{"formula": "BaAg2O4", "sg": "Cmmm", "xc": "r2SCAN+rVV10", "magnetic moment per atom [Bohr magnetons per atom]": 0.00}
{"formula": "Ti2WB6", "sg": "P6/mmm", "xc": "PBE", "magnetic moment per atom [Bohr magnetons per atom]": 0.00}
{"formula": "LiHfNS", "sg": "R-3m", "xc": "r2SCAN", "magnetic moment per atom [Bohr magnetons per atom]": 0.00}
{"formula": "La(CN2)F", "sg": "Cmcm", "xc": "r2SCAN+rVV10", "magnetic moment per atom [Bohr magnetons per atom]": 0.00}
{"formula": "CrVO4-type aluminum orthophosphate", "xc": "r2SCAN", "magnetic moment per atom [Bohr magnetons per atom]": 0.00}
{"formula": "CrOsO4", "sg": "P2/c", "xc": "r2SCAN", "magnetic moment per atom [Bohr magnetons per atom]": 0.00}
{"formula": "VCr2SiB4", "sg": "Pmmm", "xc": "PBE", "magnetic moment per atom [Bohr magnetons per atom]": 0.00}
{"formula": "CuFe2S6", "sg": "Pnnm", "xc": "PBE", "magnetic moment per atom [Bohr magnetons per atom]": 0.00}
{"formula": "MgTa3C4", "sg": "R-3m", "xc": "r2SCAN", "magnetic moment per atom [Bohr magnetons per atom]": 0.00}
{"formula": "CeU2O6", "sg": "P-3m1", "xc": "r2SCAN+U", "remark": "the magnetic order is undecided", "magnetic moment per atom [Bohr magnetons per atom]": 0.44}
{"formula": "Rb2Li3MnS4", "sg": "Ibam", "xc": "r2SCAN", "magnetic moment per atom [Bohr magnetons per atom]": 0.00}
{"formula": "LiNb2Te4", "sg": "P-3m1", "xc": "r2SCAN+D4", "magnetic moment per atom [Bohr magnetons per atom]": 0.00}
{"formula": "CrVO3", "sg": "R3c", "xc": "PBE", "magnetic moment per atom [Bohr magnetons per atom]": 0.20}
{"formula": "LaAlCrS4", "sg": "I-4", "xc": "r2SCAN+rVV10", "magnetic moment per atom [Bohr magnetons per atom]": 0.00}
{"formula": "YbLuCuSe3", "sg": "Cmcm", "xc": "r2SCAN+rVV10", "magnetic moment per atom [Bohr magnetons per atom]": 0.00}
{"formula": "magnesium germanium phosphide (MgGeP2)", "sg": "Pna21", "xc": "r2SCAN+rVV10", "magnetic moment per atom [Bohr magnetons per atom]": 0.00}